{"formula": "Zn5Ba2Ge3", "sg": "Ibam", "xc": "r²SCAN", "mean atomic volume [A^3/atom]": 22}
{"formula": "SnGa2La2", "sg": "Cmcm", "xc": "r²SCAN", "mean atomic volume [A^3/atom]": 27}
{"formula": "Rb2TlMo3F12", "sg": "C2/m", "xc": "r2SCAN+U", "mean atomic volume [A^3/atom]": 19}
{"formula": "VCrKCl6", "sg": "P-31c", "xc": "r2SCAN+U+rVV10", "mean atomic volume [A^3/atom]": 26}